Simulation summary

When In8AlGaP6Sb4 (C2) is calculated with PET-OMAD-S (machine-learned potential), the mean atomic volume is 27.7 Å³ per atom.
When Zr3TaAl2C2 (P-3m1) is calculated with SevenNet-l3i5 (machine-learned potential), the mean atomic volume is 16.9 Å³ per atom.